Crystal & Case & Functional & Remark & Lowest deposition temperature within the ALD window, scanned from 50 to 400 °C [°C] \\
\hline
thermal Rh ALD on Rh(100) with [Rh(hfac)(CO)$_2$] as precursor and O$_3$ as co-reactant & doses: 10 Pa for 2 s then 100 Pa for 10 s, with 5 s purges, hfac: hexafluoroacetylacetonate & a mean-field microkinetic model on r2SCAN+rVV10//rev-vdW-DF2 (worse than guessing on published processes) & this model missed its lab check; depends on steps whose barriers are unknown; the model has no sink for the precursor's carbon, so any that stays limits growth; saturation is unsure, as dense layers rebuild the surface & 350 \\
thermal ALD of Ir on Ir(100) from Ir(EtCp)(chd), then H2 & doses: 10 Pa for 2 s then 100 Pa for 10 s, with 5 s purges, chd: 1,3-cyclohexadiene & a mean-field microkinetic model on r2SCAN+rVV10//rev-vdW-DF2 (worse than guessing on published processes) & this model missed its lab check; the model has no sink for the precursor's carbon, so any that stays limits growth & 325 \\